Calculated properties

Bi at the Σ5 (001) twist grain boundary in fcc Cu (one solute atom per 0.64 nm²) was studied in r²SCAN (remark: not checked against measurements), where its free-surface segregation energy, ΔE<sub>seg</sub>^FS, relative to substitutional solute in bulk Cu, for the lowest-energy site on either fracture surface (negative = segregation favored) equals -2.92 eV.